Calculated properties

GaBP2 (P3m1) by MACE-MPA-0 (machine-learned potential) → lowest zone-center optical phonon frequency (negative if imaginary) 120.7 cm^-1
BiSbO4 (Cmmm), +1.6% uniaxial strain along [001] by GGA-PBE → lowest zone-center optical phonon frequency (negative if imaginary) 76.22 cm^-1, ε_∞ (isotropic average) 6.544
Ge3Si (C2/m), (100) plane strained biaxially by +1.6% by r²SCAN → lowest zone-center optical phonon frequency (negative if imaginary) 94.77 cm^-1
YPdZnAl (F-43m) by GGA-PBE → lowest zone-center optical phonon frequency (negative if imaginary) 88.64 cm^-1
Hg5S3Se2 (R3m) by Stillinger-Weber (force field) → lowest zone-center optical phonon frequency (negative if imaginary) 28.16 cm^-1
CuAl (P4/mmm), in the unit cell of TiAl by SevenNet-0 (machine-learned potential) → lowest zone-center optical phonon frequency (negative if imaginary) 69.73 cm^-1
Zr2CN (P4/mmm), under uniaxial strain of +3% in the [001] direction by MACE-MPA-0 (machine-learned potential) → lowest zone-center optical phonon frequency (negative if imaginary) 170.3 cm^-1
Li9P2N (R-3m), ε_biax = +3% in the (10-10) plane, all other strains zero by GGA-PBEsol → lowest zone-center optical phonon frequency (negative if imaginary) -51.96 cm^-1